DFT results

An H atom (of a hydroxyl; nearest O at 0.972 and 2.17 Å; its O has Zn at 2.06 Å (which has 4 O), In at 2.21 Å (5 O), In at 2.46 Å (6 O)) at an O vacancy holding two H (charge +2; as one H on metal and a hydroxyl; the missing O was bonded to 3 In; nearest metals In at 2.0 Å, In at 2.1 Å, In at 2.3 Å, Zn at 3.4 Å and In at 3.6 Å) in amorphous indium zinc oxide with an atomic In:Zn ratio of 5:1 was studied in HSE06 on r2SCAN geometries (remark: such values missed their lab check, which had only other elements; a learned potential made the glass), where its quadrupole coupling C_Q of ²H equals 0.283 MHz and its field-gradient asymmetry η equals 0.06.

Within HSE06, Ta_i in monoclinic HfO2 (P21/c, monoclinic) (lowest formation energy configuration for each q) (remark: not checked against measurements) is found to have a relaxation volume (charge 0) of 12.8 Å³.